DFT results

SevenNet-0 (machine-learned potential) predicts that the strontium hafnium oxide Sr₄HfO₆ [#167] has a V/N of 16.2 Å³/atom.
SevenNet-l3i5+D3(BJ) (machine-learned potential) gives the tantalum niobium oxide TaNbO₅ [#25] (+1% isotropic strain within the (001) plane) an energy relative to the unstrained structure of 2.424 meV per atom and a ⟨σ_∥⟩ (tension positive) of 3.042 GPa.